Calculated properties

nonpolar o-phase (Pbcn) ZrO2 (111) film with 4 layers of metal ions and vacuum on both sides, Miller indices referred to a 5.0 × 5.6 × 5.2 Å cell, clean surface | one-shot HSE06 on r2SCAN+rVV10 orbitals and geometries (remark: not checked against measurements; the Pbcn crystal isn't quite a minimum; it may have no barrier to the lower form; only metastable; the k-mesh can miss a band edge) | EA (bulk band edge, mean of both faces) 1.94 eV
Si(111), with one H on each top Si atom, etch step (*Si)Si(OH)3 + HF(g) → *SiH + SiF(OH)3(g) (HF breaking the last Si-Si back bond), 1.15 nm² cell | r2SCAN+rVV10 (remark: this method missed its lab check on barriers) | activation energy from the adsorbed state 1.55 eV | E(TS) − E(separated reactants) 0.97 eV | activation energy of the reverse reaction starting from the adsorbed products 2.53 eV
surface reaction HBr_ad → Br_ad + H_ad on the Al termination of γ-TiAl(110) | RPBE//rev-vdW-DF2 (remark: not checked against measurements) | energy of reaction with all species adsorbed separately -1.53 eV
Li2AuGa (space group F-43m), r2SCAN structure | r2SCAN + SOC + Boltzmann transport with a constant mean free path (remark: the same calculation in r2SCAN missed its lab check) | low-field Hall coefficient R0 at T = 295 K 0.564 ×10⁻¹⁰ m³/C